Simulation summary

According to r2SCAN+rVV10, atomic Cl adsorbed on bare diamond(100), with symmetric dimers (2×1) (θ = 0.99 nm⁻²) has an E_def,surf of 0.35 eV and an interaction energy of adsorbate and substrate frozen in their adsorbed geometries of -3.68 eV.
According to HISS, an N vacancy with added OH near the interface of Si3N4 on the polar faces of GaN (Si3N4/GaN interface 1, gallium-polar (0001) orientation of the GaN, 1.4 Å into the GaN) (remark: one site in one model; the passivant doesn't stay bonded at the defect; includes a wider rearrangement of the stack; not checked against measurements) has an OH-radical binding energy (bound if >0), q = +2 before and after binding of 6.00 eV, an OH-radical binding energy (bound if >0), q = +1 before and after binding of 3.40 eV, a binding energy (positive if bound) relative to a free OH radical, Fermi level at the VBM of GaN of 5.05 eV and a binding energy (positive if bound) relative to a free OH radical, Fermi level at mid-gap of GaN of 4.75 eV.
At the DD-PBE0 on HSE06 geometries level, Tc_{Al} in alpha-Al2O3 (space group R-3c) (charge -1, spin 1/2, about C3 symmetry, nucleus: Al with 6 O at 1.81 to 1.99 Å, 3.52 Å from the atom with the most spin, mean of 3 alike) (remark: the isotropic part lacks core polarization) shows an isotropic component of the aluminum-27 hyperfine interaction of -1.58 MHz and a ²⁷Al dipolar hyperfine coupling b (A_∥ = a_iso + 2b) of 0.39 MHz.
At the DFT-r2SCAN level, the (Na_{i} + C_{Si}) complex in α-quartz SiO2 (space group P3_221) (charge-state-specific ground-state geometry) (remark: not checked against measurements) shows a lowest diagonal component of the elastic dipole tensor in its principal axes, for charge state +1 and a Fermi level at the valence band edge (positive if it swells the crystal) of -8.3 eV, an intermediate principal component of the defect elastic dipole in charge state +1, Fermi energy at the valence-band maximum, positive for a defect that expands the host of -6.0 eV and a highest principal component of the elastic dipole tensor, P_max (charge state +1, Fermi level at the valence band maximum, positive for expansion of the host) of 1.7 eV.
At the r2SCAN on HSE06 geometries level, Co on Ti's site in tetragonal SrTiO3 (space group I4/mcm) (charge +1, spin 1, about C1 symmetry, nucleus: O with 1 Co at 1.75 Å, 1 Ti at 2.27 Å and 4 Sr at 2.66 to 2.83 Å, 1.75 Å from the atom with the most spin) (remark: a lower, rearranged state exists; some of the distortion may be the host's own) shows a quadrupolar coupling constant χ of oxygen-17 of -4.41 MHz and a Voronoi spin population of the atom of 0.339 electrons.
At the r2SCAN molecular dynamics level, the nitrogen recoil atom in GaN (space group P6_3mc) (wurtzite, PKA bonded to 4 Ga, 192-atom supercell at 0 K, recoil direction [0.19 0.81 -1 0.17], 14° from the direction to a bonded neighbor, impact parameter 0.5 Å with the Ga atom 1.9 Å ahead) shows a max. PKA displacement (E_PKA = 11.9 eV) of 1.13 Å, a max. PKA displacement (E_PKA = 14.3 eV) of 1.20 Å, a max. PKA displacement (E_PKA = 17.2 eV) of 1.56 Å, a max. PKA displacement (E_PKA = 18.8 eV) of 1.88 Å and a max. PKA displacement (E_PKA = 20.6 eV) of 3.20 Å.
At the rev-vdW-DF2 level, Co 6-mer on Si(111) with a complete CH3 termination of one CH3 on every top Si atom (lowest-energy geometry found, no chemical reaction with the support) (remark: the same calculation in r2SCAN+rVV10 missed its lab check; may include a change of the surface itself; an atom lies within the surface; the lowest form lies wholly beneath the top layer; a larger cell may hold a lower, longer shape) shows an energy gain per atom on clustering of isolated adatoms (positive if clustering is favourable) of 1.09 eV, a dissociation energy for loss of one atom as an isolated adatom of 2.29 eV, an energy per atom above the bulk-metal reference of 0.46 eV, an E_b/n relative to isolated gas-phase atoms (positive = bound) of 4.71 eV, a splitting energy into 4-atom + 2-atom adsorbed clusters of 3.29 eV and a splitting energy into 3-atom + 3-atom adsorbed clusters of 3.27 eV.
At the r2SCAN on r2SCAN+rVV10 geometries level, an isolated TiO2(101) slab of 6 cation layers cleaved from bulk anatase (I41/amd) (2×1 cell, bare, 1 La on Ti sites and 1 F on O sites per 39 Å² cell, dopants in the second cation layer) (remark: not checked against measurements) shows a solution energy (taking up hexagonal La2O3 and HF and giving off rutile TiO2 and H2O) of 0.664 eV per La and a Δ(E_vac,near − E_vac,far) on doping (faces near to and far from the dopants) of -0.65 eV.
At the r2SCAN-D4//ωB97X-D3(BJ) level, the gas-phase dissociative ionization e⁻ + SiCl3(hfac) → SiCl2(hfac) + Cl⁺ + 2 e⁻ (hfac: hexafluoroacetylacetonato) (remark: not checked against measurements) shows a thermodynamic threshold (T = 0 K) of 15.33 eV.
According to DFT-r2SCAN, Ru at the (221)[1-10] Σ9 STGB of fcc Ir (1.13 solutes per nm² of boundary) (remark: this method missed its lab check) has a segregation energy at the most favorable segregation site, referenced to the lowest-energy bulk Ir site (negative means segregation is favorable) of -0.06 eV.
At the transition-state theory with Eckart tunneling on r2SCAN-D4//ωB97X-D3(BJ) level, Ti(CH3)Cl3 + SiH2Cl2 → Ti(SiHCl2)(CH3)Cl2 + HCl (silylation, gas phase) (remark: not checked against measurements) shows a log₁₀ of the rate coefficient in cm³ molecule⁻¹ s⁻¹ at 100 °C in the high-pressure limit of -40.4, a log₁₀ of the rate coefficient in cm³ molecule⁻¹ s⁻¹ at 200 °C in the high-pressure limit of -35.0, a log₁₀ of the rate coefficient in cm³ molecule⁻¹ s⁻¹ at 300 °C in the high-pressure limit of -31.5 and a log₁₀ of the rate coefficient in cm³ molecule⁻¹ s⁻¹ at 400 °C in the high-pressure limit of -29.0.
At the harmonic transition-state theory on RPBE//rev-vdW-DF2 level, the reaction Al(CH3CH(CH2)CH3)3Cl* + Ni(tmeda)Cl* → Ni(CH3CH(CH2)CH3)(tmeda)Cl* + Al(CH3CH(CH2)CH3)2Cl* on Al-terminated Ni2Al3(10-11) (tmeda: tetramethylethylenediamine) (remark: only an estimate, as no saddle converged; further bonds break past the saddle) shows a log10 of the forward rate constant in site⁻¹ s⁻¹ at 200 °C and unit coverages of -19.2, a log10 of the forward rate constant in site⁻¹ s⁻¹ at 300 °C and unit coverages of -13.7, a log10 of the forward rate constant in site⁻¹ s⁻¹ at 400 °C and unit coverages of -9.9 and a log10 of the reverse rate coefficient in s⁻¹ per surface site at 300 °C, for unit coverages of the reacting species of 7.3.
At the DFT-r2SCAN level, the (Mg_{Hf} + Mg_{Hf}) complex in monoclinic HfO2 (charge state -2) (remark: such values missed their lab check) shows an initial-state shift in O 1s core-electron binding energy (ΔCEBE) from its perfect-crystal value, for a single atom 1.2 Å from the defect center of -1.20 eV, an initial-state shift in O 1s core-electron binding energy (ΔCEBE) from its perfect-crystal value, for a single atom 1.9 Å from the defect center of 1.60 eV, an initial-state shift in O 1s core-electron binding energy (ΔCEBE) from its perfect-crystal value, for a single atom 2.4 Å from the defect center of -0.91 eV, an initial-state shift in O 1s core-electron binding energy (ΔCEBE) from its perfect-crystal value, for a single atom 2.7 Å from the defect center of -0.82 eV, an initial-state shift in O 1s core-electron binding energy (ΔCEBE) from its perfect-crystal value, for a single atom 2.9 Å from the defect center of -0.76 eV and an initial-state O 1s BE shift vs. pristine bulk (one atom at 3.0 Å from the defect center, lower-valued of 2 distinct environments there) of -0.77 eV.
At the DFT-r2SCAN level, rock-salt AlN doped with 16.7 at.% Y (cation basis) (fully relaxed, single Al40Y8N48 SQS) (remark: the same calculation in r2SCAN+rVV10 missed its lab check) shows a relative energy (wurtzite phase = 0) of 461.8 meV per formula unit.
At the DFT-HSE06 level, the Si-site vacancy in the interface region of SiO2 on a 4H-SiC(1-100) substrate (4H-SiC side of interface 2, 1.1 Å deep, C_3O_1 site) (remark: one site in one model; a metastable level; the defect moves or rebonds away from this site; includes a wider rearrangement of the stack; its rebonding leaves an atom further out short of a bond; a broken-symmetry spin state; this method missed its lab check) shows an ε(0/-1) − E_VBM, 4H-SiC of 2.54 eV, a 0/-1 ionization level below the CBM of 4H-SiC of 0.60 eV, an ε(0/-1) − E_VBM, a-SiO2 of 5.04 eV and a (0/-1) charge transition level below the CBM of amorphous SiO2 of 2.44 eV.
At the DFT-PBEsol level, the band of the antisymmetric deformation of CH3 bonded to Al (2 modes per cell) at the reacting site before the step AlMe2* → AlMe* + Me* (earlier: AlMe3 monomer dissociates at its bond to Me) on pristine Ru(0001) (cell area 1.0 nm²) (remark: such values missed their lab check in r2SCAN+rVV10; one Me had left the Al atom beforehand, which the equation doesn't show; other bonds also changed, which the equation doesn't show) shows an intensity-weighted band center in the harmonic approximation of 1364 cm^-1.
At the HSE06 on r2SCAN geometries level, GaN (P63mc) with Y on 6.25% of the Ga sites (2.7×10²¹ cm⁻³) (periodic array of neutral dopants, at the undoped r2SCAN lattice, no spin-orbit coupling) (remark: not checked against measurements) shows a VBM shift upon doping, with host-core alignment of -0.094 eV, a Bloch character retained by the valence band edge of 93 %, an Y-projected weight of the valence-band edge of 1.5 %, an energy shift of the bottom of the conduction band on doping, with the cores of the host atoms lined up of 0.047 eV, an unfolded weight at the conduction band edge E_c of 93 % and an Y share of the CB edge of 2.7 %.
According to PBEsol ΔSCF on r2SCAN+rVV10 geometries, a Ti atom (bonded to 4 N) of intact adsorbed Ti(NMe2)4 on bare W(110) (coverage 0.88 per nm²) (remark: not checked against measurements; at best metastable, as a reacted form is lower; less sure for a transition metal in a compound) has a core-level Ti 2p3/2 binding-energy shift (relative to Ti bonded to 4 N in gaseous Ti(NMe2)4, after adding the adsorbate-free surface's work function) of -0.70 eV.
At the PBE0-D3(BJ)/SMD//B3LYP-D4 with 12 explicit outer waters level, the reaction [Fe(C2HO4)(H2O)4]⁺(aq) ⇌ [Fe(C2O4)(H2O)4](aq) + H⁺(aq) (ligand, in any protonation state: oxalate) (remark: the same calculation in ωB97M-V/SMD missed its lab check; the method's mean absolute error on like measurements is 2.2 log units) shows a −log₁₀ K_a (T = 25 °C) of -0.5.
At the G0W0@ωB97X-D3(BJ)//ωB97X-D3(BJ) level, gaseous WCp(NO) (name: (cyclopentadienyl)(nitrosyl)tungsten) (remark: not checked against measurements; a ground state's spin is unsure; spin-contaminated) shows an E_B of occupied level 13 (numbered from the HOMO, degenerate levels grouped) of 14.2 eV, an E_B of occupied level 14 (numbered from the HOMO, degenerate levels grouped) of 14.3 eV, an E_B of occupied level 15 (numbered from the HOMO, degenerate levels grouped) of 14.3 eV, an E_B of occupied level 16 (numbered from the HOMO, degenerate levels grouped) of 15.2 eV, an E_B of occupied level 17 (numbered from the HOMO, degenerate levels grouped) of 18.2 eV and an E_B of occupied level 18 (numbered from the HOMO, degenerate levels grouped) of 18.6 eV.
According to DFT-r2SCAN, an O atom (bonded to 2 In and 2 Zn; to 2 In and 1 Zn without the defect; 3.49 Å from the defect) at interstitial H (charge -1; as a hydroxyl; nearest metals Zn at 2.7 Å, In at 2.7 Å, In at 3.1 Å, Zn at 3.2 Å and Ga at 3.3 Å) in amorphous oxide with a metal composition of In:Ga:Zn = 1:4:1 (remark: such values missed their lab check; a learned potential made the glass; metals trap two of the electrons, and in HSE06 such forms are almost never as stable as charge +1) has a ¹⁷O C_Q of 1.71 MHz and an asymmetry η_Q of the quadrupole coupling tensor of 0.59.
At the rev-vdW-DF2 level, the reaction CoCp(CO)2* → CoCp(CO)* + CO* on Co/Si-terminated CoSi(100) precovered with 20.5 Co per nm² (1.56 nm² cell) (remark: this method missed its lab check on clean surfaces' barriers; no saddle was found on the path; it binds differently on the clean surface) shows a shift in the gas-referenced energy maximum of the proposed path relative to the clean surface of -1.34 eV.
At the transition-state theory on RPBE//r2SCAN+rVV10 level, the reaction Si-H* + AlMe3 → Si-AlMe2* + CH4 (ligand exchange on a hydrogen-ended surface) on 4H-SiC(0001) with a monolayer of H bonded atop the surface Si atoms, one per Si (0.98 nm² supercell) (remark: not checked against measurements; on the hexagonally stacked one of this polytype's two terraces) shows a base-10 logarithm of the forward reaction rate (s⁻¹ per vacant site) for the gaseous reactant at 1 Torr and 100 °C of -28.8, a base-10 logarithm of the forward reaction rate (s⁻¹ per vacant site) for the gaseous reactant at 1 Torr and 200 °C of -22.8, a base-10 logarithm of the forward reaction rate (s⁻¹ per vacant site) for the gaseous reactant at 1 Torr and 300 °C of -18.9 and a base-10 logarithm of the forward reaction rate (s⁻¹ per vacant site) for the gaseous reactant at 1 Torr and 400 °C of -16.1.
According to PBE0-D3(BJ)//ωB97X-D3(BJ), the product complex of the gas-phase protolysis Pt(MeCp)(CH3)3 + CH3SH → Pt(CH3S)(CH3)3 + MeCpH (singlet; MeCpH: 1-methylcyclopentadiene) (remark: not checked against measurements) has a relative enthalpy at 298 K (vs. separated reactants) of -3.7 kJ/mol.